First-principles data

r2SCAN+rVV10 on rescaled PBEsol geometries predicts that the (1 1 -1) surface of MoSi2 (C11b structure, unreconstructed, vicinal to (110), lowest-energy edge termination in PBEsol at midway chemical potentials, whose least coordinated atom is Si with 5 neighbours, with 1 more Si atom per period than the crystal and its terraces would have) (remark: not checked against measurements) has a vacuum work function of 4.40 eV.
rev-vdW-DF2 predicts that graphene under 3% of biaxial tension has a vacuum work function of 4.64 eV.
RPBE//rev-vdW-DF2 predicts that the (100) face of tetragonal molybdenum silicide (Mo$_5$Si$_3$) (I4/mcm, #140) (outer planes as cut: Si2/Mo2/Mo2/Si2 at depths of 0.0/0.6/1.0/1.6 Å, axes: 9.7 × 9.7 × 4.9 Å) (remark: not checked against measurements) has a vacuum work function of 4.40 eV.
Experimentally, NbSi2 (P6222) has a work function of 4.18 eV (298 K). rev-vdW-DF2 predicts that the (10$\bar{1}$2) face of hexagonal niobium silicide (NbSi$_2$) (P6$_4$22, #181) (outer planes as cut: NbSi/Nb/NbSi/Si at depths of 0.0/0.5/0.9/1.3 Å) (remark: not checked against measurements) has a vacuum work function of 4.01 eV.